Simulation summary

DFT (r2SCAN) predicts that Ir4Sr3Si4 (I-43m) has a field gradient Vzz (Sr) of -17.1 ×10²¹ V/m², a field gradient's asymmetry (Sr) of 0.00, a quadrupole coupling size (Sr) of 126 MHz, a highest NQR line (Sr) of 21.1 MHz, a field gradient Vzz (Si) of -4.58 ×10²¹ V/m² and a field gradient's asymmetry (Si) of 0.00.

r2SCAN+U shifted to the HSE06 gap gives MoVLiO4Cl (P21/m) a theoretical onset above band gap of 0.01 eV, an onset of direct absorption at 10 per μm of 2.17 eV, a direct absorption at 589 nm of 1.6 per μm and an efficiency of an ideal solar cell 0.5 μm thick by direct absorption of 22.4 %.